Calculated properties

gaseous Si(allyl)(OMe)3 (name: (allyl)trimethoxysilane) was studied in G0W0@ωB97X-D3(BJ)//ωB97X-D3(BJ) (remark: not checked against measurements), where its ionisation energy of occupied level 18, counted from the highest, degenerate levels grouped equals 22.3 eV, its ionisation energy of occupied level 19, counted from the highest, degenerate levels grouped equals 22.8 eV, its ionisation energy of occupied level 20, counted from the highest, degenerate levels grouped equals 24.9 eV, its ionisation energy of occupied level 21, counted from the highest, degenerate levels grouped equals 30.9 eV and its ionisation energy of occupied level 22, counted from the highest, degenerate levels grouped equals 31.7 eV.